DFT results

At the r2SCAN meta-GGA level, O interstitial near the amorphous HfO2/amorphous InGaZnO4 interface (3.2 Å into the amorphous HfO2 from interface 2, bonded to 1 Hf + 1 O at charge +2, bonded to 1 Ga + 2 In + 1 Zn at charge -2) (remark: one site in one model; one charge is only metastable; the glass itself may hold the carrier; the defect moves or rebonds away from this site; not converged with the cell's size; its depth differs with its charge; the same calculation in HSE06 missed its lab check) shows a defect level (-1/-2) above E_V of a-InGaZnO4 of 0.05 eV.
At the r2SCAN+rVV10 level, a C atom (in C5MoO5; bonded to O and Mo) of reacted Mo(CO)6 (split into C5MoO5 (on Cu) and CO (on Cu)) on adsorbate-free Cu (100) facet (θ = 0.99 nm⁻²) (remark: other products may be lower) shows a bonded C–O distance of 1.14 angstrom, a bonded C–Mo distance of 2.00 angstrom and a z coordinate relative to the highest non-hydrogen atom of the slab without adsorbate of 4.1 angstrom.